Q: What does r2SCAN ΔSCF give for C replacing Si paired with an interstitial K atom in alpha-quartz silicon dioxide (charge +1, atom: C with 4 O at 1.36 to 1.43 Å and 1 K at 2.95 Å, part of the defect) (remark: such values missed their lab check)?
A: The C 1s core-level binding energy shift relative to substitutional C on the Si site in charge state 0 is 0.94 eV, the initial-state contribution to the C 1s core-level shift relative to substitutional C on the Si site in charge state 0 is 0.97 eV and the C 1s XPS shift due to final-state effects (referenced to carbon substituting for silicon in the 0 charge state) is -0.03 eV.